Computed values

DFT (PBE) predicts that AgBF4 (silver tetrafluoroborate) (space group Cmcm, #63) has a shear modulus (Hill average) of 6.20 GPa, a Young's modulus (Hill average) of 17.19 GPa, a Poisson's ratio (Hill average) of 0.386, a longitudinal speed of sound in a polycrystal of 3.015 km/s and a transverse speed of sound in a polycrystal of 1.298 km/s.